Simulation summary

monoclinic Ba2 Bi2 O5 (P2_1/c, monoclinic); r2SCAN; strain at the best simple match to Ge(001): 8.2 %